[PET-OMat-S (machine-learned potential)] tetragonal V2NbTa2C5 (I4/mmm, #139): lowest optical phonon at the zone centre (negative if imaginary) = 94.71 cm⁻¹
[DFT (PBEsol)] LaY5As6 (C2/m): lowest optical phonon at the zone centre (negative if imaginary) = 102.2 cm⁻¹
[DFT (PBEsol)] W7Ni6 (R-3m): lowest optical phonon at the zone centre (negative if imaginary) = 74.50 cm⁻¹
[DFT (PBEsol)] rhombohedral La3Y2 (R-3m, #166): lowest optical phonon at the zone centre (negative if imaginary) = 31.09 cm⁻¹